| Crystal | Theory | net change in energy since the start [eV] |
|---|---|---|
| Si: the Si(001) surface with 1 Cl, 1 Ge and 3 Si added, structure 0ec2cb | PBEsol | -0.13 |